Simulation summary

manganese(II) iodide in P42/nmc was studied in r2SCAN+rVV10, where its density equals 4.50 g/cm³, its energy above competing phases equals 44 meV/atom and its cohesive energy equals 2.89 eV/atom. In experiments on MnI2 (P-3m1), the density is 5 g/cm³ (given as specific gravity) and the cohesive energy is 2.64 eV per atom (heats of formation). Within DFT (r2SCAN), dysprosium oxide in P6322 is found to have a density of 8.15 g/cm³ and an energy above competing phases of 422 meV/atom. Measurements on Dy2O3 (cubic, Ia-3) find a density of 8120 kg/m³. CsLuI3 in P63/mmc was studied in hybrid DFT (HSE06), where its density equals 5.18 g/cm³ and its energy above competing phases equals 103 meV/atom. Within DFT (r2SCAN), SnTaS3 in Pma2 is found to have a density of 5.70 g/cm³, an energy above competing phases of 56 meV/atom, a cohesive energy of 4.88 eV/atom and a states at Fermi level of 0.40 per eV per atom.